According to r2SCAN on r2SCAN+rVV10 geometries, reacted HBr (split into Br (on Al and Ru) and H (on Ru)) on bare RuAl(110) (coverage 1.00 per nm²) (remark: other products may be lower) has a work function Φ of the adsorbate/substrate system of 4.81 eV.
According to r2SCAN on r2SCAN+rVV10 geometries, reacted Ru(EtCp)2 (split into C14H16Ru (on Ru) and 2 × H (on Ru)) on adsorbate-free Ru(0001) (surface coverage 0.99 nm⁻²) (remark: other products may be lower) has a work function Φ of the adsorbate/substrate system of 3.28 eV.
At the r2SCAN on r2SCAN+rVV10 geometries level, intact adsorbed SiMe3(NMe2) on adsorbate-free Ir(111) (surface coverage 0.98 nm⁻²) shows a work function Φ of the adsorbate/substrate system of 3.98 eV.
According to r2SCAN on r2SCAN+rVV10 geometries, intact adsorbed AlMe2Cl on Mo(110), with half a layer of O in threefold hollows (2×1) (coverage 0.89 per nm²) (remark: at best metastable, as a reacted form is lower) has a work function Φ of the adsorbate/substrate system of 4.92 eV.
According to r2SCAN on r2SCAN+rVV10 geometries, intact adsorbed SiH2(NHtBu)2 on uncovered (111) face of CoSi<sub>2</sub> with a terminal silicon–cobalt–silicon trilayer (surface coverage 0.91 nm⁻²) (remark: at best metastable, as a reacted form is lower) has a work function Φ of the adsorbate/substrate system of 3.87 eV.
At the r2SCAN on r2SCAN+rVV10 geometries level, intact adsorbed benzaldehyde on adsorbate-free Cu(111) (surface coverage 1.14 nm⁻²) shows a work function Φ of the adsorbate/substrate system of 3.92 eV.
According to r2SCAN on r2SCAN+rVV10 geometries, intact adsorbed iPrOH on adsorbate-free W(110) (surface coverage 0.88 nm⁻²) has a work function Φ of the adsorbate/substrate system of 3.90 eV.
According to r2SCAN on r2SCAN+rVV10 geometries, reacted F2 (split into 2 × F (on Ti)) on clean TiN(100) (surface coverage 0.86 nm⁻²) (remark: other products may be lower) has a work function Φ of the adsorbate/substrate system of 3.76 eV.